Calculated properties

LDA gives Ca₂Ga₄LaSi₄Y (C2/m) a computed energy band gap of 0.0 eV. r2SCAN gives the (100) surface of Nb6VPd (I4/mmm) (4.6 Å film) a computed energy band gap of 0.0 eV. PBEsol gives a (100)-oriented slab of LaMgY (slab thickness of about 8 Å) a computed energy band gap of 0.0 eV. HSE06 predicts that Cu₂LaP₂ (I4/mmm) has a computed energy band gap of 0.0 eV. HSE06 gives the (11-20) facet of CoFe₇ (P-6m2) (film thickness 6.1 Å) a computed energy band gap of 0.0 eV. HISS predicts that the (100) surface of Nb8Co (I4/mmm) (14.4 Å film) has a computed energy band gap of 0.0 eV. Experiment gives bulk MnSe (NaCl type, Fm-3m) a band gap of 2.5 eV. PBEsol gives the (11-20) surface of MnSe (P63/mmc) (7.5 Å film) (remark: not the ground state) a computed energy band gap of 0.0 eV. HISS predicts that the (11-20) surface of Ti2NbMoC4 (R-3m) (7.7 Å film) has a computed energy band gap of 0.0 eV. Experiment gives RhTi2 (phase not stated) a band gap of 0 eV (a metal, no gap). HSE06 predicts that RhTi₂ (I4/mmm) has a computed energy band gap of 0.0 eV. HSE06 predicts that the (010) facet of Ca₅MnP₄ (Cm) (film thickness 4.0 Å) (remark: not the ground state) has a computed energy band gap of 1.6 eV. HSE06 predicts that the (110) facet of As₂SSc₆ (C2/m) (film thickness 7.0 Å) has a computed energy band gap of 0.0 eV. TASK gives the (11-20) facet of CN₃Nb₂Ta₂ (P-3m1) (film thickness 6.1 Å) a computed energy band gap of 0.0 eV.